First-principles data

PBEsol run on O8 Sr6 Ti1 (space group Fm-3m, no. 225) finished: wavenumber of the lowest-lying optical phonon at the Brillouin zone centre (negative if imaginary) = 70.87 cm⁻¹, mean high-frequency relative permittivity = 3.920, average lattice thermal conductivity at 300 K = 3.795 W/(m K), κl,avg (300 K, no isotope scattering) = 3.804 W/(m K), static refractive index n(0) averaged over directions = 1.980, birefringence n∥ − n⊥ relative to the optic axis = 0.000